[LDA] (11-20)-oriented trigonal As2Ga3P surface (P3m1, #156), d_slab = 7.9 Å: electron affinity = 4.16 eV
[PBE0@PBE] InAlSb2 (P3m1), (11-20) surface, 4.5 Å film: electron affinity = 3.16 eV
[LDA] (11-20)-oriented trigonal Hg2S2SeZn surface (P3m1, #156), d_slab = 6.2 Å: electron affinity = 4.84 eV
[PBE] SnGe (R-3m), (0001) surface, 7.2 Å film, hydrogen-capped: electron affinity = 4.64 eV
[r²SCAN] (11-20)-oriented rhombohedral ordered MgS0.8Se0.2 surface (R3m, #160), d_slab = 8.1 Å: electron affinity = 2.89 eV
[PBEsol] (11-20)-oriented wurtzite aluminium phosphide surface, d_slab = 5.8 Å: electron affinity = 4.55 eV
[r²SCAN] (001)-oriented tetragonal barium peroxide surface (I4/mmm, #139), d_slab = 13.7 Å: electron affinity = 1.81 eV
[HSE06@PBE] (100)-oriented ferroelectric orthorhombic zirconium dioxide surface, d_slab = 7.9 Å: electron affinity = 3.03 eV [experiment: ZrO2 (phase not stated): electron affinity = 2.4 eV]
[vdW-DF-C09] (110)-oriented tetragonal InRbS2 surface (I-42d, #122), d_slab = 5.2 Å: electron affinity = 1.85 eV
[PBE+D3(BJ)] orthorhombic Bi2BrClO2 (Imma, #74), 2D slab, 1-layer: electron affinity = 4.70 eV
[HSE06@PBE] monoclinic BiSb3Se3Te3 (Pm, #6), 2D slab, 1-layer (remark: doubtful): electron affinity = 4.04 eV
[PBE] Cl2Cu2P2W, Ta dopant on a W site (TaW) in a sheet, 1 out of 4 (remark: doubtful): electron affinity = 4.25 eV
[r²SCAN] mercuric telluride (HgTe), (110)-oriented film, ~7 Å thick, outermost Te replaced by Se: electron affinity = 4.94 eV
[LDA] rhombohedral GeS2Sb2Te2 (R3m, #160), 2D slab, 2-layer stack (remark: doubtful): electron affinity = 5.11 eV
[r²SCAN] (010)-oriented orthorhombic GeSi4Sn surface (Imm2, #44), 12.0 Å slab, dangling bonds saturated with H: electron affinity = 3.56 eV
[PBEsol] manganese phosphorus trisulfide (MnPS3), 2D slab: electron affinity = 5.09 eV
[PBEsol] (10-10)-oriented wurtzite zinc(II) selenide surface, d_slab = 10.4 Å: electron affinity = 3.95 eV [experiment: ZnSe (F-43m): electron affinity = 4.09 eV (approximate value)]
[PBEsol] (11-20)-oriented rhombohedral ordered CdS0.8Se0.2 surface (R3m, #160), d_slab = 6.2 Å: electron affinity = 4.13 eV
[PBE+D3] KHS (P21/m), (010) surface, 9.7 Å film: electron affinity = 1.75 eV
[LDA] monoclinic magnesium metasilicate (MgSiO3) (C2/m, #12), (100) slab, d_slab = 6.2 Å: electron affinity = 3.33 eV
[HSE06] (10-10)-oriented hexagonal indium(III) nitride surface, d_slab = 12.3 Å: electron affinity = 4.78 eV [experiment: InN (P63mc): electron affinity = 5.8 eV]
[LDA+U] CrOCl (Pmmn), sheet, 2 layers: electron affinity = 5.47 eV
[PBE] (110)-oriented orthorhombic As3Ga2In surface (Cmc2_1, #36), d_slab = 4.0 Å: electron affinity = 3.49 eV
[LDA] (0001)-oriented alpha-quartz silicon dioxide surface, d_slab = 5.5 Å: electron affinity = 4.85 eV [experiment: SiO2 (phase not stated): electron affinity = 0.9 eV]
[PBEsol] orthorhombic lanthanum orthoantimonate (LaSbO4) (Pbcn, #60), (100) slab, d_slab = 8.1 Å: electron affinity = 4.15 eV
[HSE06@PBE] ordered GaP0.5As0.5, (100)-oriented film, approximately 8 Å in thickness, {11-20}-oriented in the parent hexagonal frame, antimony in place of the outermost arsenic: electron affinity = 3.52 eV
[LDA] monoclinic tantala (Ta2O5) (C2/m, #12), (001) slab, d_slab = 3.4 Å: electron affinity = 4.69 eV [experiment: Ta2O5 (phase not stated): electron affinity = 3.3 eV]
[LDA] (11-20)-oriented rhombohedral ordered AlP0.5Sb0.5 surface (R3m, #160), d_slab = 8.3 Å: electron affinity = 4.35 eV
[HSE06] GaS, Pb substituting for Ga in a sheet, 1 in 18 (remark: doubtful): electron affinity = 4.14 eV
[PBEsol] (110)-oriented chalcopyrite AGSe surface (I-42d, #122), d_slab = 6.3 Å: electron affinity = 4.38 eV
[r²SCAN] SSeW, neutral W vacancy (VW) in a sheet, simulation box of 36 atoms (remark: doubtful): electron affinity = 4.81 eV
[BLYP] LiGaSSe (Pmn21), (100) surface, 9.7 Å film: electron affinity = 3.61 eV